First-principles data

| Formula | Space group | Functional | Theoretical Eg (direct) [eV] | Theoretical band gap with SOC [eV] | Theoretical smallest direct gap including spin–orbit coupling (SOC) [eV] |
|---|---|---|---|---|---|
| Cs2PtBrCl5 | I4mm | HSE | 3.00 | 2.82 | 2.83 |